Computed values

BaWAs3 (C2/m); HSE06; mean atomic volume 28.7 Å3/atom
SnCuPd2 (No. 139), -1.5% (010) biaxial strain; r2SCAN; strain component in the direction normal to (010) 2.661 %
ScNa2AsS4 (No. 10), using the Na2ScSbS4 cell parameters; r²SCAN+D3(BJ)-ATM; computed direct band gap 1.923 eV
SnCuO3 (No. 62); PBEsol+SOC; net magnetization 0.20 Bohr magnetons per atom